Cmcm Y3Ge4(001) on F-43m GaN(110) / r2SCAN+rVV10 (remark: this method failed a lab check: work of separation) / work of separation: 1.97 J m-2
rhombohedral CaGa2As2 (10-14) on rhombohedral Al2O3 (0001) / r2SCAN+rVV10 / work of separation: 1.33 J m-2 / shortest nearest-neighbour distance across the interface: 2.31 angstrom / interface dipole: 1.11 eV
cubic K2SnCl6 (110) on cubic Si (110), lattice match 2 / r2SCAN+rVV10 / work of separation: 1.05 J m-2 / shortest nearest-neighbour distance across the interface: 2.14 angstrom / interface dipole: -0.577 eV
bcc Mo (111) on cubic CoSi2 (111) / r2SCAN+rVV10 / work of separation: 3.97 J m-2 / shortest nearest-neighbour distance across the interface: 2.33 angstrom / Φ(Mo) − Φ(CoSi2): -1.22 eV
tetragonal ZrO2 (101) on chalcopyrite ZnSnSb2 (101) / r2SCAN+rVV10 / work of separation: 0.590 J m-2 / shortest nearest-neighbour distance across the interface: 1.89 angstrom / interface dipole: -0.0562 eV
monoclinic PbTi3O7 (001) on cubic BP (111)A, lattice match 2 / r2SCAN+rVV10 / work of separation: 1.65 J m-2 / shortest nearest-neighbour distance across the interface: 1.40 angstrom / interface dipole: -0.487 eV
fcc Pd (110) on tetragonal WO3 (001), lattice match 2 / r2SCAN+rVV10 (remark: this method failed a lab check: work of separation) / work of separation: 0.815 J m-2
tetragonal AlGaAs2 (112) [zincblende (110)] on orthorhombic NiFe2O4 (100) [spinel (110)] / r2SCAN+rVV10 / work of separation: 1.74 J m-2 / shortest nearest-neighbour distance across the interface: 1.88 angstrom / interface dipole: -0.00595 eV
tetragonal InGaP2 (100) [zincblende (110)] on cubic PbS (100) / r2SCAN+rVV10 / work of separation: 0.459 J m-2 / shortest nearest-neighbour distance across the interface: 2.74 angstrom / interface dipole: 0.929 eV
I4/m Nb5Se4(100) on I4/mmm Li2CN2(101), fit 2 / r2SCAN+rVV10 (remark: this method failed a lab check: work of separation) / work of separation: 0.223 J m-2
antifluorite Na2O (110) on tetragonal CuGaS2 (101), lattice match 2 / r2SCAN+rVV10 / work of separation: 0.909 J m-2 / shortest nearest-neighbour distance across the interface: 1.79 angstrom / interface dipole: -1.27 eV
fcc Au (100) on cubic LaTe (100) / r2SCAN+rVV10 / work of separation: 1.85 J m-2 / shortest nearest-neighbour distance across the interface: 2.89 angstrom / Φ(Au) − Φ(LaTe): 2.42 eV
monoclinic Nb2Se3 (10-1) on fcc Cu (110) / r2SCAN+rVV10 / work of separation: 1.41 J m-2 / shortest nearest-neighbour distance across the interface: 2.34 angstrom / Φ(Nb2Se3) − Φ(Cu): 0.258 eV
orthorhombic SrBi2Ta2O9 (110) on tetragonal CuGaSe2 (101) / r2SCAN+rVV10 / work of separation: 0.701 J m-2 / shortest nearest-neighbour distance across the interface: 1.86 angstrom / interface dipole: -0.743 eV
orthorhombic NiSi (011) on monoclinic HgCdO2 (100) / r2SCAN+rVV10 (remark: this method failed a lab check: work of separation) / work of separation: 2.04 J m-2
fcc Co (111) on hexagonal GaN (0001)A / r2SCAN+rVV10 (remark: this method failed a lab check: work of separation) / work of separation: 3.28 J m-2
ε-ZnO2H2 (010) on trigonal HfS2 (0001) / r2SCAN+rVV10 / work of separation: 0.308 J m-2 / shortest nearest-neighbour distance across the interface: 2.63 angstrom / interface dipole: 0.735 eV
monoclinic Te2O5 (001) on orthorhombic Ca2Ga2O5 (010) / r2SCAN+rVV10 / work of separation: 1.35 J m-2 / shortest nearest-neighbour distance across the interface: 1.91 angstrom / interface dipole: 0.174 eV
fergusonite NdNbO4 (22-1) on orthorhombic La3TaO7 (110) / r2SCAN+rVV10 / work of separation: 1.53 J m-2 / shortest nearest-neighbour distance across the interface: 2.35 angstrom / interface dipole: 1.17 eV
Zn (0001)/Mo2C (111) / r2SCAN+rVV10 / work of separation: 2.53 J m-2 / W_ad (capped at 2γ_metal): 1.15 J m-2 / contact angle θ: 0 degrees / interface distance d_int: 1.49 angstrom
monoclinic Pd7Se2 (10-1) on tetragonal Pd4Se (001), lattice match 2 / r2SCAN+rVV10 / work of separation: 2.90 J m-2 / shortest nearest-neighbour distance across the interface: 2.47 angstrom / Φ(Pd7Se2) − Φ(Pd4Se): 0.166 eV
cubic LuNiSb (110) on tetragonal SnO2 (110) / r2SCAN+rVV10 / work of separation: 1.87 J m-2 / shortest nearest-neighbour distance across the interface: 2.12 angstrom / interface dipole: -1.74 eV
cubic La2O3 (110) on cubic InSb (110) / r2SCAN+rVV10 / work of separation: 0.467 J m-2 / shortest nearest-neighbour distance across the interface: 2.10 angstrom / interface dipole: -1.47 eV
P63/mmc Hf(0001) on P63mc BeO(10-10), fit 3 / r2SCAN+rVV10 (remark: this method failed a lab check: work of separation) / work of separation: 1.48 J m-2